Ti3Pd2 (P4/mmm, no. 123) | r²SCAN | net spin moment: 0.25 Bohr magnetons per atom
Zr6FeNi (Fmmm, no. 69) | SOGGA | net spin moment: 0.04 Bohr magnetons per atom
(100) double perovskite Sr2CuOsO6 surface, 8.0 Å thick | GGA-PBEsol (remark: doubtful: the cell isn't fully relaxed) | net spin moment: 0.01 Bohr magnetons per atom
KMnCl3 (P4/mbm), (100) surface, 10.3 Å film | r²SCAN (remark: not the ground state) | net spin moment: 1.00 Bohr magnetons per atom